Computed values

HISS run on N replacing O, plus added H, near the interface of an amorphous Al2O3 layer on amorphous InGaZnO4, 0.6 Å into the a-InGaZnO4 from interface 2 (remark: one site in one model; the passivant doesn't stay bonded at the defect; not checked against measurements) finished: binding energy (positive if bound) relative to a free H atom (charge +1 before and after) = 3.42 eV